According to r2SCAN, an In_Mg center (14-fold site) in Mg₂Au₄AgZn (P4/mmm) (1 in 8) has a mean distance from the doped site to its 14 nearest neighbours of 3.072 Å and a change in volume per atom of 0.798 %.
According to r2SCAN, a Ti_Nb center in Nb₆FeSn (Pm3̄) (1 in 24) (remark: doubtful: the cells may be in different spin or electronic states, so their differences needn't come from the stated change) has a mean distance from the doped site to its 14 nearest neighbours of 3.021 Å.
According to HSE06, Ba substituting for Cs (14-fold site) in Cs5CuAs2 (R-3m) (1 in 20) (remark: doubtful: a label or description may not fit the structure that was computed) has a mean distance from the doped site to its 14 nearest neighbours of 4.140 Å.
At the r2SCAN level, Ni substituting for Zn (14-fold site) in LaPd4Zn8 (C2/m) (1 in 16) (remark: doubtful: the cells may differ in a second way, such as a distortion that only some of them made, so their differences needn't come from the stated change) shows a mean distance from the doped site to its 14 nearest neighbours of 2.955 Å.
At the PBEsol level, Ag substituting for Li (14-fold site) in Li3MgAl4 (P-4m2) (1 in 12) (remark: doubtful: the cells may differ in a second way, such as a distortion that only some of them made, so their differences needn't come from the stated change) shows a mean distance from the doped site to its 14 nearest neighbours of 2.971 Å.